Computed values

r2SCAN+rVV10 gives AcSTe2 (Cmcm) a plasma frequency along b of 0.19 eV, a plasma frequency along c of 7.79 eV and a highest plasma frequency of any direction of 7.83 eV.

r2SCAN+rVV10 predicts that TaS3 (C2/m) has a plasma frequency along b of 3.43 eV, a plasma frequency along c of 0.70 eV and a highest plasma frequency of any direction of 3.43 eV.

r2SCAN gives As8CsHf4Te4Zr6 (P2/m) a plasma frequency along b of 3.70 eV.

r2SCAN+rVV10 predicts that AcTe3 (Cmcm) has a plasma frequency along b of 0.46 eV, a plasma frequency along c of 7.03 eV and a highest plasma frequency of any direction of 7.03 eV.